Within HISS, an As_O center in zinc(II) oxide (net spin moment: 0 μB for charge +3, 1 μB for charge +2) (remark: it has rearranged away from the named sites; the same atoms are lower as another defect; a lower electronic state was found; one charge is never the lowest (negative U); one vibration describes it poorly; such barriers missed their lab check, and real ones can be far lower) is found to have a classical capture barrier from the configuration-coordinate curves (hole capture at charge +2) of 0.07 eV. Si on C's site next to interstitial O in 4H-SiC (space group P63mc) (on the hexagonal site of C, net spin 1 μB at charge -1 and 0 μB at charge -2) was studied in r2SCAN (remark: one charge is never the lowest (negative U); such barriers missed their lab check, and real ones can be far lower), where its classical capture barrier from the configuration-coordinate curves (electron capture at charge -1) equals 0.00 eV, its Marcus capture barrier (electron capture at charge -1) equals 0.00 eV, its classical capture barrier from the configuration-coordinate curves (hole capture at charge -2) equals 1.95 eV and its Marcus capture barrier (hole capture at charge -2) equals 0.66 eV.